DFT results

amorphous SiCN:H dielectric whose H atomic fraction is 39% (represented by Si36N22C28H54), reaction Si-CH3 + H2O → Si-OH + CH4 of one molecule with one Si-CH3 bond, at one 1.86 Å Si–C linkage selected for a low-energy saddle point, target Si bonded to 3 N and 1 C, leaving C to 3 H and 1 Si, with Si–C–X angles of 109°, 112° and 113° / r2SCAN on r2SCAN+rVV10 geometries (remark: barely checked against measurements; the glass is a bond-switching model; probably about 0.2 eV too low, to judge by coupled cluster on molecules) / TS energy (relative to the isolated molecule and bare glass) 1.65 eV / E_act with respect to the molecule's most favorable state next to the bond 1.88 eV
amorphous SiO2 with 4.1 OH per nm², reaction O-H* + MoO2Cl2 → O-MoO2Cl* + HCl at a full inhibitor layer of CF3COOH (bound by CF3COOH + OH* → C2O2F3* + H2O; 3.4 per nm²), less one molecule per cell,, 1.45 nm² cell / ωB97M-V//r2SCAN+rVV10 (remark: not checked against measurements; one patch of a glass that a learned potential made; the slab has a lower form) / transition-state energy relative to the separated reactants 0.34 eV / reaction barrier from the adsorbed state 1.09 eV / ΔE, separated reactants → adsorbed products -0.35 eV / ΔE_rxn (separated reactants → separated products) 0.01 eV
Ti(CH3CH(CH3)O)3 adsorbed on Si-terminated C49-TiSi2(021) (axes a < c < b) / r2SCAN+rVV10//rev-vdW-DF2 (remark: the same calculation in rev-vdW-DF2 missed its lab check) / formation energy ΔE_f with respect to solid titanium and gaseous CH4, H2O and H2 1.57 eV
Ni5Al3 (Cmmm), with the a axis shorter than b / hybrid DFT (HSE06) (remark: not checked against measurements; this method has a lower state, which isn't used) / ρλ along the a axis at constant λ 10.1 ×10⁻¹⁶ Ω m² / b-axis ρ₀λ figure of merit in the constant-mean-free-path approximation 18.2 ×10⁻¹⁶ Ω m² / (ρ₀λ)_c, constant mean free path 12.4 ×10⁻¹⁶ Ω m² / directionally averaged resistivity–mean free path product, constant-λ approximation 12.8 ×10⁻¹⁶ Ω m²
Sr-doped m-ZrO2 (P21/c, 6.25% cation substitution, charge-compensating vacancies at 3.12% of O sites, dopants sequentially filling neighboring cation planes normal to the polar-phase b axis), no applied stress or strain, modeled with a Zr30Sr2O62 cell / r2SCAN+rVV10 (remark: not checked against measurements) / bulk modulus (Voigt–Reuss–Hill average) 149 GPa / polycrystalline shear modulus in the Hill approximation 82 GPa
amorphous hydrogenated silicon nitride (SiN:H) with 20 atomic percent hydrogen (simulation cell Si44N62H26), reaction Si-H + H2 → Si-H + H2 of one molecule with one Si-H bond, at one 1.47 Å bond picked for a low product, with the attacked Si bonded to 1 H and 3 N, and the leaving H to 1 Si, in the product / r2SCAN+rVV10 (remark: the glass is a bond-switching model) / Bader charge on Si at the site of attack 2.96 e / atoms-in-molecules (AIM) net charge of the molecule's attacking hydrogen -0.66 e
monoclinic gallium sesquioxide, Ga vacancy, Ga site (4 × O, 1.84–1.87 Å), q = -3 / DFT (r2SCAN) (remark: such values missed their lab check) / initial-state contribution to the O 1s XPS binding-energy shift from the pristine crystal, averaged over 2 atoms 1.9 Å from the defect centre -1.78 eV / initial-state contribution to the O 1s XPS binding-energy shift from the pristine crystal, averaged over 4 atoms 2.0 Å from the defect centre -1.76 eV / initial-state contribution to the O 1s XPS binding-energy shift from the pristine crystal, averaged over 2 atoms 3.8 Å from the defect centre -2.25 eV
amorphous Si3N4 with 4.3 F and 4.3 NH per nm², reaction N-H* + HfCp(NMe2)3 → N-Hf(C5H5)(NMe2)2* + HNMe2 (HfCp(NMe2)3 = (cyclopentadienyl)tris(dimethylamido)hafnium), 1.16 nm² cell, gas at 10 Pa / transition-state theory on ωB97M-V//r2SCAN+rVV10 (remark: r2SCAN+rVV10 missed its lab check on sticking probabilities; crowded by its periodic images; its edge-sharing tetrahedra may be unusually reactive; one patch of a glass that a learned potential made; other bonds change too; the adsorbed molecule has a nearly broken bond; the slab has a lower form) / activation energy for reaction out of the adsorbed state from the Arrhenius equation at 250 °C 0.69 eV / log10 k_fwd (k_fwd in s⁻¹, adsorbed reactant) at 250 °C 5.9
substitutional N on the O site in amorphous In-Zn-O (In:Zn = 5:1), O site with Zn–O = 1.90 Å and In–O = 2.09, 2.22 Å before defect formation, E_F = E_CBM, chemical potentials from ½N2 and ½O2 / DFT (r2SCAN) (remark: a learned potential made the glass; not checked against measurements, and a related check on crystals missed; one site in one model; in a larger cell the conduction band may take its electrons) / defect formation energy, q = +1 4.16 eV
gas-phase dissociative electron attachment e⁻ + InH2Et → InH2 + C2H5⁻ / B2GP-PLYP-D3(BJ)//ωB97X-D3(BJ) (remark: not checked against measurements) / E_th (thermochemical, 0 K) 2.82 eV
F-atom loss on electron ionization of gaseous WFCl (products: WCl⁺ + F + 2 e⁻) / ωB97M-V//ωB97X-D3(BJ) (remark: not checked against measurements; a ground state's spin is unsure) / E_th (thermochemical, 0 K) 14.15 eV
gaseous Ni(C2Me2)(CO)3, name: (2-butyne)tricarbonylnickel / ωB97X-D3(BJ) / shortest Ni–C bond length (central atom to ligand) 1.803 Å / longest Ni–C distance from the central atom to a ligand 2.193 Å / smallest C–Ni–C valence angle 110 deg / largest C–Ni–C bond angle 112 deg / smallest C-Ni-C2Me2 angle 106 degrees / largest C-Ni-C2Me2 angle 111 degrees